DFT results

With r2SCAN+rVV10, we obtain for amorphous titanium silicon zirconium germanium oxide (Ti₀.₃Si₀.₂₄Zr₀.₂₄Ge₀.₂₂O₂) (remark: a learned potential made the glass) a material density of 3.938 g/cm³, an E of 91.863 GPa, a mean coordination of the cations of 4.980, an average distance between bonded atoms of 1.893 Å and a formation energy per atom (E_form) of -2.924 eV atom⁻¹.
Calculations on amorphous FeCoB (atomic ratio Fe:Co:B = 80:10:10) with r²SCAN (remark: a learned potential made the glass) yield a material density of 7.61 g/cm³.
Calculations on amorphous AlBZrOx (Al:B:Zr = 46:38:16) with r2SCAN+rVV10 (remark: a learned potential made the glass) yield a material density of 3.285 g/cm³, an E of 117.757 GPa, a mean coordination of the cations of 4.417, an average distance between bonded atoms of 1.783 Å and a formation energy per atom (E_form) of -3.033 eV atom⁻¹.
Calculations on amorphous LaTiOx (La:Ti = 53:47) with r2SCAN+rVV10 (remark: a learned potential made the glass) yield a material density of 5.31 g/cm³.
Calculations on amorphous Hf-Zr-La-Al-O-N (cation ratio Hf:Zr:La:Al = 39:27:26:8, N/(N+O) = 0.42) with r2SCAN+rVV10 (remark: a learned potential made the glass) yield a material density of 7.15 g/cm³.
With r2SCAN+rVV10, we obtain for amorphous TiZrTaOx (Ti:Zr:Ta = 67:20:13) (remark: a learned potential made the glass) a material density of 4.94 g/cm³.
With r2SCAN+rVV10, we obtain for amorphous SnWGaOx (Sn:W:Ga = 69:17:14) (remark: a learned potential made the glass) a material density of 6.468 g/cm³, an E of 111.768 GPa, a mean coordination of the cations of 5.613, an average distance between bonded atoms of 2.012 Å and a formation energy per atom (E_form) of -1.857 eV atom⁻¹.
Calculations on amorphous tantalum lutetium scandium oxide (Lu/(Ta+Lu+Sc) = 0.13, Sc/(Ta+Lu+Sc) = 0.11) with r2SCAN+rVV10 (remark: a learned potential made the glass) yield a material density of 7.477 g/cm³, an E of 97.677 GPa, a mean coordination of the cations of 5.793, an average distance between bonded atoms of 2.023 Å and a formation energy per atom (E_form) of -3.182 eV atom⁻¹.
Calculations on amorphous Co–Ta–B (72 at.% Co, 16 at.% Ta and 12 at.% B) with r²SCAN (remark: a learned potential made the glass) yield a material density of 10.7 g/cm³.
With r2SCAN+rVV10, we obtain for amorphous Sn–Se (13 at.% Sn and 87 at.% Se) (remark: a learned potential made the glass) a material density of 4.480 g/cm³, an E of 14.106 GPa, an average CN of 2.277, an average distance between bonded atoms of 2.461 Å and a formation energy per atom (E_form) of -0.053 eV atom⁻¹.
With a learned potential, we obtain for amorphous AlTaSiOx (Al:Ta:Si = 45:37:18) a mass density ρm of 4.584 g/cm³, an atomic number density of 70.742 atoms/nm³ and an average cation CN of 4.628.
Calculations on amorphous TiTaOx (Ti:Ta = 71:29) with r2SCAN+rVV10 (remark: a learned potential made the glass) yield a material density of 5.250 g/cm³, an E of 104.824 GPa, a mean coordination of the cations of 5.542, an average distance between bonded atoms of 1.938 Å and a formation energy per atom (E_form) of -3.198 eV atom⁻¹.
Calculations on amorphous In-Zn-O (cation ratio In:Zn = 65:35) with r2SCAN+rVV10 (remark: a learned potential made the glass) yield a material density of 6.551 g/cm³, an E of 99.627 GPa, a mean coordination of the cations of 5.143, an average distance between bonded atoms of 2.111 Å and a formation energy per atom (E_form) of -1.699 eV atom⁻¹.
With r2SCAN+rVV10, we obtain for amorphous Si-Ba-Zr-O-N (cation ratio Si:Ba:Zr = 60:29:11, N/(N+O) = 0.19) (remark: a learned potential made the glass) a material density of 3.896 g/cm³, an E of 74.212 GPa, a mean coordination of the cations of 5.278, an average distance between bonded atoms of 2.223 Å and a formation energy per atom (E_form) of -2.808 eV atom⁻¹.
Calculations on amorphous Si54Al24Y22 oxynitride with 18% N with r2SCAN+rVV10 (remark: a learned potential made the glass) yield a material density of 3.28 g/cm³.
With r²SCAN, we obtain for amorphous Co86Hf14 (remark: a learned potential made the glass) a material density of 10.3 g/cm³.
With r2SCAN+rVV10, we obtain for amorphous As–Se (47 at.% As and 53 at.% Se) (remark: a learned potential made the glass) a material density of 4.409 g/cm³, an E of 14.745 GPa, an average CN of 2.467, an average distance between bonded atoms of 2.435 Å and a formation energy per atom (E_form) of -0.024 eV atom⁻¹.
Calculations on amorphous P2O5 with r2SCAN+rVV10 (remark: a learned potential made the glass) yield a material density of 2.47 g/cm³.
With r2SCAN+rVV10, we obtain for amorphous Si57Ge29Ca14 oxide (remark: a learned potential made the glass) a material density of 2.93 g/cm³.
With r2SCAN+rVV10, we obtain for amorphous Ag–Si–Sb–Te (5 at.% Ag, 23 at.% Si, 21 at.% Sb and 51 at.% Te) (remark: a learned potential made the glass) a material density of 5.191 g/cm³, an E of 22.724 GPa, an average CN of 2.997, an average distance between bonded atoms of 2.696 Å and a formation energy per atom (E_form) of 0.065 eV atom⁻¹.
Calculations on amorphous In75Hf25 oxide with r2SCAN+rVV10 (remark: a learned potential made the glass) yield a material density of 7.560 g/cm³, an E of 107.046 GPa, a mean coordination of the cations of 5.741, an average distance between bonded atoms of 2.141 Å and a formation energy per atom (E_form) of -2.316 eV atom⁻¹.
With r²SCAN, we obtain for amorphous TiB (atomic ratio Ti:B = 70:30) (remark: a learned potential made the glass) a material density of 4.48 g/cm³.
Calculations on amorphous In-Ga-Zn-O (cation ratio In:Ga:Zn = 72:23:5) with r2SCAN+rVV10 (remark: a learned potential made the glass) yield a material density of 6.457 g/cm³, an E of 109.629 GPa, a mean coordination of the cations of 5.300, an average distance between bonded atoms of 2.100 Å and a formation energy per atom (E_form) of -1.814 eV atom⁻¹.
With r2SCAN+rVV10, we obtain for amorphous Sb–Te (42 at.% Sb and 58 at.% Te) (remark: a learned potential made the glass) a material density of 5.85 g/cm³.